compound  symmetry  system  theory  result
monoclinic Ga3AlN2As2  Pm, no. 6  under biaxial strain of +1% in the (001) plane  DFT-r2SCAN  longest distance from As to its first shell of neighbours 2.449 Å; strain normal to the (001) plane -0.518 %
monoclinic In5GaAs2Sb4  Cm, no. 8  under biaxial strain of +1% in the (010) plane  DFT-r2SCAN  longest distance from As to its first shell of neighbours 2.721 Å; strain normal to the (010) plane -0.624 %